Computed values

Calculations on MoWO6 (space group P4mm) with r²SCAN (remark: doubtful: the cell and its end members may not have kept one structure) yield a formation energy referenced to the P4/nmm phases of WO3 and MoO3 of 3.088 meV per atom.